Compound; System; Theory; Remark; Infrared intensity lost (per cell, as that of one line of the same height) [km/mol]
Ru(0001) with no preadsorbed species; loss peak (mostly the Si-H stretch of SiH bonded to three Ru) in the infrared difference spectrum (after less before, reacting groups only, field normal to the surface, 20 cm-1 line width) of the step SiH2* → SiH* + H* (earlier: SiH4 dissociates at its bond to H, then the fragment gives H to the face), computational cell 1.0 nm² in area; r2SCAN+rVV10; "not checked against measurements; one H had left the Si atom beforehand, which the equation doesn't show; the product may have lower forms"; 40
OH-terminated α-cristobalite SiO₂(101) with 4.9 single Si-OH groups per nm²; loss peak (mostly the N-C stretch of CH2 bonded to C and N) in the infrared difference spectrum (after less before, reacting groups only, field normal to the surface, 20 cm-1 line width) of the step O-Hf(NEtMe)(OH)2* + H2O → O-Hf(OH)3* + HNEtMe (earlier: Hf(NEtMe)4 binds at O-H and loses NEtMe as HNEtMe, then H2O replaces the grafted group's NEtMe with OH, releasing HNEtMe (twice)), computational cell 1.6 nm² in area; r2SCAN+rVV10; "not checked against measurements; the product may have lower forms"; 12
β-Si₃N₄(0001) with NH₂ and NH coverages of 6.0 and 6.0 nm⁻²; loss peak (mostly the scissor of NH2 bonded to Si) in the infrared difference spectrum (after less before, reacting groups only, field normal to the surface, 20 cm-1 line width) of the step Mo(CO)6 → Mo(CO)5* + CO, computational cell 1.5 nm² in area; r2SCAN+rVV10; "not checked against measurements; the product may have lower forms"; 110